Computed values

Formula & Symmetry & Method & Result \\
\hline
YFe$_{5}$B$_{2}$ & Immm, no. 71 & r²SCAN & electron occupation of the 4d subshell per yttrium atom 2.3; occupied Y 4d band centre relative to E$_{F}$ -2.50 eV; electron occupation of the 3d subshell per iron atom 6.7; occupied Fe 3d band centre relative to E$_{F}$ -2.58 eV; electron occupation of the 2p subshell per boron atom 2.8; occupied B 2p band centre relative to E$_{F}$ -3.66 eV \\
Mg3VIr4 & P4/mmm & r²SCAN & largest sphere-integrated spin magnetic moment 0.53 μB \\